Computed values

an O vacancy with added 2 H near the interface of amorphous SiO2 on amorphous InGaZnO4 (model 2), 1.2 Å into the amorphous InGaZnO4 from interface 1
functional: hybrid DFT (HSE06)
remark: one site in one model; the defect moves or rebonds away from this site; an unsure charge correction; a lower structure may be missing; the passivant doesn't stay bonded at the defect; includes a wider rearrangement of the stack; not checked against measurements
binding energy (positive if bound) relative to 2 free H atoms (charge +2 before and after): 2.34 eV

O vacancy decorated with 2 H atoms near the amorphous ZrO₂/amorphous SiO₂ interface, 0.3 Å into the a-ZrO₂ from interface 1
functional: hybrid DFT (HSE06)
remark: one site in one model; a lower structure may be missing; not checked against measurements
binding energy (positive if bound) relative to 2 free H atoms (charge +2 before and after): 4.84 eV

V_S–2H complex near the a-HfO₂/monolayer MoS₂ interface, at a depth of 1.5 Å in single-layer MoS₂ from interface 1
functional: HSE06+D3(BJ)
remark: one site in one model; the passivant doesn't stay bonded at the defect; a broken-symmetry spin state; its depth differs with its charge; not checked against measurements
binding energy (positive if bound) relative to 2 free H atoms (charge +1 before and after): 7.99 eV

regular C–C bond with 2 extra H near the interface of SiO₂ on both polar faces of 4H-SiC (model 4), 1.1 Å inside 4H-SiC from interface 1, SiO₂/4H-SiC on the (0001) Si face
functional: DFT (r2SCAN)
remark: one site in one model; the passivant doesn't stay bonded at the defect; its depth differs with its charge; not checked against measurements
binding energy (positive if bound) relative to 2 free H atoms (Fermi level at the VBM of 4H-SiC): 4.82 eV

O vacancy decorated with 2 H atoms near the amorphous La₂O₃/amorphous SiO₂ interface, 6.0 Å into the a-SiO₂ from interface 1
functional: DFT (r2SCAN)
remark: one site in one model; the passivant doesn't stay bonded at the defect; not checked against measurements
binding energy (positive if bound) relative to 2 free H atoms (charge +2 before and after): 6.48 eV

V_Si with 2 H atoms added, near the interface of Si₃N₄ on Si(001), in the silicon, 1.2 Å away from interface 1
functional: DFT (r2SCAN)
remark: one site in one model; includes a wider rearrangement of the stack; the carrier is trapped on other atoms nearby; not checked against measurements
binding energy (positive if bound) relative to 2 free H atoms (charge -1 before and after): 4.98 eV
binding energy (positive if bound) relative to 2 free H atoms (charge -2 before and after): 4.55 eV
binding energy (positive if bound) relative to 2 free H atoms (Fermi level at mid-gap of Si): 6.35 eV
binding energy (positive if bound) relative to 2 free H atoms (Fermi level at the CBM of Si): 5.97 eV

V_Si with 2 H atoms added, near the interface of HfO₂ on Si(001), 3.1 Å deep in Si, interface 1, top HfO₂/Si(001) interface
functional: hybrid DFT (HSE06)
remark: one site in one model; includes a wider rearrangement of the stack; its rebonding leaves an atom further out short of a bond; the passivant doesn't stay bonded at the defect; its depth differs with its charge; not checked against measurements
binding energy (positive if bound) relative to 2 free H atoms (charge +2 before and after): 3.81 eV
binding energy (positive if bound) relative to 2 free H atoms (Fermi level at the VBM of Si): 5.43 eV

regular Si–Si bond carrying 2 additional H atoms, near the SiO₂/Si-strained Si₀.₇₅Ge₀.₂₅(001) interface, located in Si₀.₇₅Ge₀.₂₅, interface 1 at a distance of 1.6 Å
functional: HISS
remark: one site in one model; includes a wider rearrangement of the stack; its depth differs with its charge; not checked against measurements
binding energy (positive if bound) relative to 2 free H atoms (charge 0 before and after): 4.45 eV
binding energy (positive if bound) relative to 2 free H atoms (Fermi level at the VBM of Si0.75Ge0.25): 4.45 eV
binding energy (positive if bound) relative to 2 free H atoms (Fermi level at mid-gap of Si0.75Ge0.25): 4.45 eV
binding energy (positive if bound) relative to 2 free H atoms (Fermi level at the CBM of Si0.75Ge0.25): 4.45 eV

V_O–2H complex near the HfO₂/GaN(0001) interface, depth 0.8 Å in a-HfO₂ from interface 1 with the Ga face (0001) of GaN
functional: DFT (r2SCAN)
remark: one site in one model; includes a wider rearrangement of the stack; a lower structure may be missing; the passivant doesn't stay bonded at the defect; not checked against measurements
binding energy (positive if bound) relative to 2 free H atoms (Fermi level at the VBM of GaN): 7.10 eV

an O vacancy with added 2 H near the interface of orthorhombic Hf0.5Zr0.5O2(100) on amorphous SiO2, 5.9 Å into the orthorhombic Hf0.5Zr0.5O2 from interface 1
functional: HISS
remark: one site in one model; the passivant doesn't stay bonded at the defect; not checked against measurements
binding energy (positive if bound) relative to 2 free H atoms (Fermi level at the VBM of orthorhombic Hf0.5Zr0.5O2): 11.03 eV

V_O with 2 added H near the m-HfO₂(001)/a-SiO₂ interface, 2.5 Å from interface 1 in m-HfO₂
functional: hybrid DFT (HSE06)
remark: one site in one model; the passivant doesn't stay bonded at the defect; its depth differs with its charge; not checked against measurements
binding energy (positive if bound) relative to 2 free H atoms (Fermi level at the VBM of monoclinic HfO2): 9.81 eV

O vacancy decorated with 2 H atoms near the amorphous Al₂O₃/amorphous SiO₂ interface, 2.6 Å into the a-Al₂O₃ from interface 1
functional: HISS
remark: one site in one model; a nearby site is lower; a lower state of another sort isn't counted; a lower structure may be missing; the passivant doesn't stay bonded at the defect; an unsure charge correction; not checked against measurements
binding energy (positive if bound) relative to 2 free H atoms (Fermi level at the VBM of amorphous Al2O3): 10.58 eV